First-principles data

Compound  System  Functional  Remark  Distance from Al to its nearest bonded Ru neighbour [Å]  Largest bonded Al–Ru distance [Å]  Minimum bond distance r_min(Al–Al) [Å]  Largest bond length d(Al–Al) [Å]  Surface–adsorbate Al–Co bond length [Å]
bare RuAl(110)  surface Al atom (bonded to 6 Ru and 3 Al, and to Co of the adsorbate; level with the adsorbate-free surface's top heavy atom; one of 2 alike) beside intact adsorbed CoCp2, coverage 1.00 per nm²  r²SCAN+rVV10  partly dissociated, with a bond stretched by over 18%; at best metastable, as a reacted form is lower  2.56  2.70  2.90  3.00  2.60